First-principles data

1. β-Si3N4(0001) with 6.0 NH2 and 6.0 NH per nm², N atom (in C2H11AlHfN3; bonded to 2 H, Al and Hf) of the adsorbed product of the step Hf-N-H* + AlMe3 → Hf-N-AlMe2* + CH4 (earlier: HfCl4 binds at N-H and loses Cl as HCl, then NH3 replaces the grafted group's Cl with NH2, releasing HCl (three times)), coverage 0.67 per nm²: r2SCAN+rVV10 (remark: the product may have lower forms) N-H bond distance 1.01 Å, N-Al bond distance 1.97 Å, N-Hf bond distance 2.31 Å, height h above the top non-H atom of the adsorbate-free slab 2.6 Å